When Li on C's site in 3C-SiC [F-43m] (charge +3, Li relaxed off the site, like an interstitial beside a vacancy, no free-carrier scattering, 1e20 defects/cm³) is calculated with r²SCAN + T-matrix and Boltzmann transport (remark: this method missed its lab check on dopants that give free carriers; the defect's scattering is probably a little low; may not be converged in the phonon mesh), the lattice thermal conductivity reduction at 300 K is 57 % and the defect-induced thermal resistivity at 300 K is 2.6 m K/kW.